Computed values

At the r2SCAN, from the Fermi surface level, Ni2Ir [Immm] shows a mean plasma frequency of 5.46 eV.
According to r2SCAN, from the Fermi surface, rhombohedral Sr₆Nb₇O₂₁ [R3̄] has a mean plasma frequency of 3.73 eV.
At the r2SCAN level, monoclinic MgRuO₄ [P2/c] shows a bulk modulus of 146 GPa.
According to Boltzmann equation in r2SCAN+rVV10, rhombohedral Sn₂Te₃ [R3̄m] (remark: without scattering by electrons; metallic, and in good metals electrons carry most of the heat; the lattice part leaves out scattering by electrons, so may be too high) has a ratio of the lattice thermal conductivity in r2SCAN with dispersion forces at 300 K in the best direction to that in the worst of 3.42, a lattice thermal conductivity in its worst direction at 300 K by the Boltzmann equation in r2SCAN of 0.63 W/(m K) and a mean lattice thermal conductivity at 300 K by the Boltzmann equation in r2SCAN of 1.64 W/(m K).
According to r2SCAN, a tetragonal PbZrO₄(114) slab [I4₁/a] has a surface energy of 1.23 J/m2.
At the r2SCAN+rVV10 level, an orthorhombic Sc₃AuO(211) slab [Imma] shows a surface energy of 1.90 J/m2.
At the PBEsol level, A15 Mo₃Ir shows a density of 13.23 g/cm³, an energy above competing phases of 71 meV/atom and a states at Fermi level of 1.22 per eV per atom.
At the r2SCAN level, chalcopyrite magnesium germanium phosphide shows a formation energy of -0.40 eV/atom.
According to r2SCAN+rVV10, rhombohedral HfZrS₂ [R3̄m] has a volume of 17.3 Å³/atom.
At the r2SCAN+rVV10 level, rhombohedral Ni₂Bi₃ [R3̄c] shows a density of 11.34 g/cm³, an energy above competing phases of 17 meV/atom, a cohesive energy of 3.48 eV/atom and a states at Fermi level of 0.54 per eV per atom.
At the r2SCAN level, NiSi2 [Fm-3m] shows a density of 4.89 g/cm³, an energy above competing phases of -30 meV/atom, a cohesive energy of 5.01 eV/atom and a states at Fermi level of 0.27 per eV per atom. Measurements on it find a density of 4.84 g/cm³ (C1 (CaF2 type)).
According to r2SCANh, monoclinic Ga₃BN₄ [Cm] has a volume of 9.9 Å³/atom.